First-principles data

r2SCAN meta-GGA predicts that monoclinic In6W5O24 in P2 has a net magnetization of 0.00 μB per atom.

DFT (PBE) gives Th9Fe2As8 in R-3m a net magnetization of 0.09 μB per atom.

r²SCAN+rVV10 gives rhombohedral Cs7Pb2Bi3Sb6 in R3m a formation enthalpy of -0.45 eV/atom.

r²SCAN+rVV10 predicts that tetragonal K2CrF6 in I4/mmm has a volume of 14.4 Å³/atom.